First-principles data

La2Rh4ZnIn5 [Cmmm] by PET-OMat-S (machine-learned potential) => G<sub>Hill</sub> 30.00 GPa, modulus of elasticity (Hill average) 81.15 GPa, ω<sub>max</sub>(Γ) of the simulation cell 239.3 cm-1, ν<sub>VRH</sub> 0.353, longitudinal wave velocity of the polycrystalline aggregate 3.917 km/s, polycrystalline transverse sound velocity 1.869 km/s
Cu3SbS4 [P-43m] by PET-OMat-S (machine-learned potential) => softest optical mode frequency at q = 0 (negative if unstable) 67.31 cm-1
orthorhombic Hg<sub>3</sub>STe<sub>2</sub> [Imm2] by PET-OMAD-S (machine-learned potential) => G<sub>Hill</sub> 12.86 GPa, modulus of elasticity (Hill average) 35.21 GPa, ν<sub>VRH</sub> 0.369, longitudinal wave velocity of the polycrystalline aggregate 2.803 km/s, polycrystalline transverse sound velocity 1.279 km/s, elastic-constant Debye temperature T<sub>D</sub> 136.2 K
GeSi7 [Pm] by PBEsol => lattice parameter along the a axis 6.351 Å, lattice parameter b 3.842 Å, c lattice constant 6.654 Å, ρ 2.753 g/cm3, mean nearest-neighbour (NN) spacing 2.351 Å, lattice angle β of the conventional cell 90.00 °
orthorhombic CsLiAu<sub>2</sub>F<sub>8</sub> [Imm2] by PBEsol => ρ 5.265 g/cm3, mean nearest-neighbour (NN) spacing 1.972 Å, lattice parameter along the a axis 5.362 Å, lattice parameter b 6.359 Å, c lattice constant 12.69 Å, mean distance between the lithium site and the 12 closest atoms 3.104 Å
triclinic TaS<sub>2</sub>IBr [P-1] by MACE-MPA-0+D3(BJ) (machine-learned potential) => formation energy from the elements -0.93 eV/atom
monoclinic Sc<sub>6</sub>NiRu<sub>2</sub>Ir<sub>3</sub> [C2/m], +2% [010] uniaxial strain by HSE06 => average DOS within approximately ±0.4 eV of the Fermi level 0.279 states/eV per atom, strain-induced change in total energy 4.765 meV per atom, uniaxial stress (tension positive) 4.612 GPa
monoclinic CuCdGaTe<sub>3</sub> [Cm] by PBEsol => mean distance between the copper site and the 4 closest atoms 2.546 Å
Hg4ZnS4Se [R3m] by r2SCAN => ρ 7.044 g/cm3, mean nearest-neighbour (NN) spacing 2.500 Å, lattice parameter along the a axis 4.148 Å, c lattice constant 51.01 Å, mean distance between the mercury site and the 4 closest atoms 2.566 Å
Hf2ZrRh [P4/mmm] by PET-MAD-S 1.6 (machine-learned potential) => softest optical mode frequency at q = 0 (negative if unstable) 84.15 cm-1
orthorhombic GaAl<sub>2</sub>N<sub>3</sub> [C222] by PBEsol => V/N 10.8 Å³ per atom
tetragonal SrCu<sub>2</sub>O<sub>2</sub> [I4<sub>1</sub>/amd], +2% strain along the [001] axis, no transverse cell relaxation by HSE06 => computed VBM–CBM gap 3.21 eV; vs measured: SrCu2O2 (I41/amd): band gap = 3.2 eV (p-type)